amorphous phase of TeO2, reaction Te-O + NH3 → Te-NH2 + H-O of one molecule with one Te-O bond, a single typical 2.03 Å bond between the attacked Te (bound to 4 O) and the leaving O (bound to 2 Te, bond angle 123°) / transition-state theory on r2SCAN+rVV10 (remark: not checked against measurements; a learned potential made the glass; other bonds change too; may be several orders of magnitude too high; includes the molecule's move from another atom, where it may react more easily; the attacked bond doesn't fully break; no tunnelling or back reaction) / log10 rate coefficient (s⁻¹, molecule already at the bond, 25 °C): -26.0